Computed values

Sr3LaAg2Zn2 (space group Cm)
functional: HSE06 hybrid DFT
computed band gap: 0.00 eV

MgCuInTe3 (space group Cm), Ga replacing In (Ga(In)), site fraction 1/6
functional: r2SCAN meta-GGA
substitution energy: 0.18 eV